| crystal | symmetry | case | theory | remark | result |
|---|---|---|---|---|---|
| ScGeSbTe4 | R3m | - | r²SCAN+rVV10 | doubtful | DOS near E_F (about ±0.4 eV) 0.102 states/eV per atom |
| TiNbSrBaO6 | P4/nmm | - | GGA-PBEsol | - | DOS near E_F (about ±0.4 eV) 0.197 states/eV per atom |
| Sn2S2SeTe | P3m1 | As substituting for S (site 1 of 2), 25% As | PW91 | - | DOS near E_F (about ±0.4 eV) 0.418 states/eV per atom |
| niobium molybdenum carbide (NbMoC2) | P-3m1 | neutral antisite niobium on the molybdenum sublattice (NbMo), 36-atom cell | r²SCAN+rVV10 | - | DOS near E_F (about ±0.4 eV) 0.556 states/eV per atom |
| Co | Fm-3m | Fe substituting for Co, 1 in 27 | r²SCAN | - | DOS near E_F (about ±0.4 eV) 0.722 states/eV per atom; spin polarisation of the electronic states near the Fermi level -63.08 %; total magnetic moment per cell 51.07 μ_B; highest spin magnetic moment among all atomic sites 2.939 μ_B |
| Cu2Ca3O4Cl2 | I4/mmm | - | r²SCAN | doubtful | DOS near E_F (about ±0.4 eV) 0.141 states/eV per atom |
| vanadium tungsten cobalt silicide (VWCo2Si2) | Pmc21 | - | r²SCAN+SOC | - | DOS near E_F (about ±0.4 eV) 0.604 states/eV per atom |
| PtNi3Si4 | P4mm | - | WC | - | DOS near E_F (about ±0.4 eV) 0.284 states/eV per atom |
| tantalum titanium carbide (Ta2TiC3) | I4/mmm | neutral vacancy on the carbon sublattice (VC) (next to 5 Ta and 1 Ti), 30-atom cell | GGA-PBEsol | - | DOS near E_F (about ±0.4 eV) 0.306 states/eV per atom |
| strontium copper oxide (SrCu2O3) | Pmmn | - | GGA-PBEsol | - | DOS near E_F (about ±0.4 eV) 0.314 states/eV per atom |
| C15 V2Zr | - | neutral vacancy on the vanadium sublattice (v_V), 24-atom cell | GGA-PBEsol | doubtful | DOS near E_F (about ±0.4 eV) 1.635 states/eV per atom |
| AgInTe2 | R-3m | neutral Te-on-In antisite, 28-atom cell | optB88-vdW | - | DOS near E_F (about ±0.4 eV) 0.443 states/eV per atom |
| WNbSe3Te | P3m1 | tantalum on the niobium site (TaNb), 1 in 4 | r²SCAN | - | DOS near E_F (about ±0.4 eV) 0.421 states/eV per atom |
| Ca2CuO2Br2 | - | neutral Br vacancy in a sheet, 28-atom cell | r²SCAN | doubtful | DOS near E_F (about ±0.4 eV) 0.087 states/eV per atom |
| cobalt iridium silicide (CoIr2Si6) | Immm | - | r²SCAN | - | DOS near E_F (about ±0.4 eV) 0.337 states/eV per atom |
| ruthenium nickel silicide (RuNi2Si6) | Immm | neutral ruthenium self-interstitial (Ru_i), 36-atom cell | r²SCAN | - | DOS near E_F (about ±0.4 eV) 0.214 states/eV per atom |